Ni2Sn3 (space group P6_3/mmc), point defect Va_{Sn}⁰ (10-fold site), 30-atom cell, Sn-rich
functional: r²SCAN
formation energy: 1.5 eV

Ti8CO4 (space group P-4m2), neutral Ti interstitial, 26-atom cell, from the pure elements
functional: MS-PBEl
remark: doubtful: it includes the strain energy of another functional's geometry
formation energy: 5.9 eV

Ca2Pd3Au (space group R-3m), point defect Ca_{Au}⁰, 24-atom cell, from the pure elements
functional: LDA
remark: doubtful: it includes the strain energy of another functional's geometry
formation energy: 0.8 eV

germylpotassium (space group Pmn2_1), point defect Va_{K}⁰, 40-atom cell, from the pure elements
functional: r²SCAN
remark: doubtful: it includes the strain energy of another functional's geometry
formation energy: 3.3 eV

ScNi6P4 (space group P-6m2), point defect C_{i}⁰, 33-atom cell, from the pure elements
functional: r²SCAN
formation energy: 2.4 eV

B8PAs6Sb (space group Cm), point defect Va_{B}⁰ (site 4 of 8), 32-atom cell, from the pure elements
functional: PBEsol
formation energy: 1.2 eV

Mg3AgIn12 (space group P4/mmm), neutral In vacancy (site 3 of 5), 32-atom cell, from the pure elements
functional: PET-OMAD-S (machine-learned potential)
formation energy: 0.4 eV

ScTiAl6 (space group P4/mmm), point defect Al_{Sc}⁰, 32-atom cell, from the pure elements
functional: r²SCAN
formation energy: 2.7 eV

SnGeSi2O8 (space group P2), point defect Va_{Si}⁰ (site 2 of 2), 24-atom cell, from the pure elements
functional: r²SCAN
formation energy: 14.1 eV

In4NP3 (space group P3m1), point defect Va_{P}⁰ (site 3 of 3), 32-atom cell, from the pure elements
functional: PBEsol
remark: doubtful
formation energy: 1.9 eV

Hf3SnN2 (space group P6_3/mmc), point defect Sn_{Hf}⁰ (6-fold site), 36-atom cell, from the pure elements
functional: r²SCAN+SOC
remark: doubtful: it includes the strain energy of another functional's geometry
formation energy: 7.0 eV

InGa4PSb4 (space group R3m), point defect In_{Sb}⁰ (site 2 of 4), 30-atom cell, from the pure elements
functional: PET-MAD-S 1.6 (machine-learned potential)
formation energy: 1.6 eV